- low-density amorphous InGaZnO4 (5.53 g/cm³) with one O atom replaced by F, O site with Ga–O = 1.81 Å, Zn–O = 1.92 Å and In–O = 2.13 Å before defect formation: HSE06 (relaxed in HSE06) (remark: a learned potential made the glass; not checked against measurements; one site in one model) Fermi level, counted upwards from the conduction band minimum, at which the ion takes two electrons and parts into a neutral O vacancy and a distant ion (charge +1) 0.08 eV
- fluorine-on-oxygen substitutional defect in amorphous indium-gallium-zinc oxide (In:Ga:Zn molar ratio of 1:4:1), on a fourfold-coordinated O site with Ga (1.85, 1.90, 2.13 Å) and Zn (2.20 Å) neighbors in the pristine host: HSE06 (relaxed in HSE06) (remark: a learned potential made the glass; not checked against measurements; one site in one model) Fermi level, counted upwards from the conduction band minimum, at which the ion takes two electrons and parts into a neutral O vacancy and a distant ion (charge +1) 0.43 eV
- fluorine-on-oxygen substitutional defect in amorphous indium-gallium-zinc oxide (In:Ga:Zn molar ratio of 3:1:2), at the position of a host O atom formerly bound to In (2.03 Å), In (2.05 Å) and In (2.08 Å): HSE06 hybrid DFT (remark: a learned potential made the glass; not checked against measurements; one site in one model) Fermi level, counted upwards from the conduction band minimum, at which the ion takes two electrons and parts into a neutral O vacancy and a distant ion (charge +1) 0.28 eV
- substitutional F on the O site in amorphous Ga-Zn-O (Ga:Zn = 1:5), at the oxygen site with four zinc nearest neighbours at 1.82, 2.05, 2.12 and 2.18 Å prior to defect formation: HSE06 (relaxed in HSE06) (remark: a learned potential made the glass; not checked against measurements; one site in one model) Fermi level, counted upwards from the conduction band minimum, at which the ion takes two electrons and parts into a neutral O vacancy and a distant ion (charge +1) 0.15 eV
- fluorine-on-oxygen substitutional defect in amorphous indium-gallium-zinc oxide (In:Ga:Zn molar ratio of 2:3:1), O site originally coordinated by Ga (1.83 Å) and two In (2.01 and 2.33 Å): r2SCAN meta-GGA (remark: a learned potential made the glass; not checked against measurements; one site in one model) Fermi level, counted upwards from the conduction band minimum, at which the ion takes two electrons and parts into a neutral O vacancy and a distant ion (charge +1) -0.02 eV